Computed values

According to HSE06, tetragonal Au4BC (P4/mmm) has a theoretical band gap of 0.00 eV.
As measured, WO3 (P21/c) has a smallest direct gap of 3.5 eV (direct optical gap, photoelectrochemical). At the PBEsol level, WO3 (Pm-3m) shows a theoretical minimum direct band gap of 1.615 eV.
At the PBEsol+D3(BJ) level, cubic calcium aluminum oxide (Ca3AlO) (Pm-3m) shows a mean density of states in a window of roughly ±0.2 eV centred on EF of 0.738 states/eV per atom.
According to r²SCAN, monoclinic CaY3Pt4Cd2 intermetallic (C2) has a lowest optical-branch frequency at the BZ center (negative for an imaginary mode) of 48.99 cm^-1.
According to r²SCAN, tetragonal Mo3Au2 intermetallic (I4/mmm) has a density of 13.77 g cm⁻³, a mean nearest-neighbour distance of 2.704 Å, a lattice constant a of 3.346 Å, a unit-cell parameter c of 14.68 Å and a mean distance d_avg of the 14 nearest atoms from the Mo site of 2.939 Å.
At the rMS-RPBEl level, tetragonal MnRuAl intermetallic (P4/nmm) (on the lattice of MnFeAl) shows a mean density of states in a window of roughly ±0.2 eV centred on EF of 0.977 states/eV per atom.
At the r²SCAN level, cubic Ir7Sn intermetallic (Fm-3m) shows a density of 20.57 g cm⁻³, a mean nearest-neighbour distance of 2.754 Å, a lattice constant a of 7.790 Å and a mean distance d_avg of the 12 nearest atoms from the Sn site of 2.754 Å.
According to r²SCAN, triclinic ZnCd3Sb4P4 (P1) has a hole effective mass (harmonic mean over directions) of 0.180 m0, a Γ-point frequency of the computational cell's topmost phonon branch of 421.4 cm^-1 and a ΔE_mix vs. C2 CdSbP and C2 ZnSbP of 0.220 meV atom⁻¹.
At the PBEsol level, Mg3GeSe4 (I-42m) shows a lowest optical-branch frequency at the BZ center (negative for an imaginary mode) of 53.94 cm^-1, a mean high-frequency relative permittivity of 6.266, a n∞ (orientational average) of 2.503 and a ne − no of -0.070.
According to r²SCAN, tetragonal potassium zinc phosphide (KZnP) (P4/nmm) (remark: doubtful: two programs disagree under PBEsol) has a basal-plane (⊥ c) lattice thermal conductivity at T = 300 K of 5.128 W/m·K and a lattice thermal conductivity in the c direction at 300 K of 1.372 W/m·K.
At the HSE06 level, orthorhombic GaAlAsSb (Pmc2_1) (+1% biaxial strain in the (100) plane, other dimensions held) (remark: without LO-TO splitting) shows a top zone-centre optical mode of 347 cm^-1.
According to HSE06, tetragonal SrLa2Hg3 intermetallic (P4/mmm) (+1.5% shear strain between [100] and [001]) has a mean density of states in a window of roughly ±0.2 eV centred on EF of 0.770 states/eV per atom, an energy relative to the unstrained structure of 0.403 meV atom⁻¹ and a shear stress σs of 0.316 GPa.